| Formula | System | Method | Remark | In 1s binding energy shift without final-state effects, relative to the In average in the defect-free film [eV] | Initial-state In 1s core-level shift (CLS) from the same atom's binding energy in the pristine structure [eV] |
|---|---|---|---|---|---|
| amorphous InGaZnO4 quenched at 270 K/ps | In atom (bonded to 5 O; 3.48 Å from the defect) at interstitial H (charge -1; as a hydroxyl; nearest metals Ga at 2.5 Å, In at 2.7 Å, Zn at 3.0 Å, In at 3.4 Å and In at 3.5 Å) | r²SCAN | not checked against measurements; a learned potential made the glass; it may ionize in a larger cell; metals trap two of the electrons, and in HSE06 such forms are almost never as stable as charge +1; without the cell's charged background, about 0.2 eV higher per unit of positive charge; with the core hole its sign may differ | 0.02 | 0.02 |